DFT results

## YAlO3(001) on BiAlO3(11-20)
r²SCAN+rVV10 results
shortest distance across: 1.87 Å